First-principles data

Task: estimate the HSE06 result for a perovskite CuSeO3(101) slab (Pnma) (O termination above 2 Se, 2 O and 2 O, from the bulk band edges).
Answer: valence band maximum below the vacuum level 7.69 eV

Task: estimate the r2SCAN+U result for a double perovskite Ca2NiWO6(001) slab (2 O termination above NiW, from the bulk band edges).
Answer: valence band maximum below the vacuum level 6.62 eV

Q: What does r2SCAN+U give for the (100) surface of DyMn2O5 (Pbam) (ending in O over O and Dy, from the bulk band edges) (remark: 4f levels left out)?
A: The valence band maximum below the vacuum level is 5.79 eV.

Q: What does HSE06 give for an Y2S3(100) slab (Pnma) (S termination above Y and S, from the bulk band edges)?
A: The valence band maximum below the vacuum level is 6.07 eV.

Q: What does HSE06 give for a MgCd2Te3(010) slab (Cc) (MgCdTe2 termination above Cd2Te2, from the bulk band edges)?
A: The valence band maximum below the vacuum level is 5.93 eV.

Q: What does HSE06 give for a NdHO(100) slab (P4/nmm) (HO termination above 2 Nd, from the bulk band edges) (remark: 4f levels left out)?
A: The valence band maximum below the vacuum level is 4.67 eV.

Task: estimate the HSE06 result for a Ge(100) slab (P43212) (Ge termination above Ge, Ge and Ge, from the bulk band edges).
Answer: valence band maximum below the vacuum level 4.90 eV
Measurements on Ge (Fd-3m) find an ionisation energy of 4.74 eV (single crystal, cleaved surface after annealing at 450 K, p-type sample, photoelectric threshold).

Q: What does r2SCAN+rVV10 give for an AgCd2InS4(001) slab (I-42m) (half a layer of Cd termination above 2 S, from the bulk band edges)?
A: The valence band maximum below the vacuum level is 5.57 eV.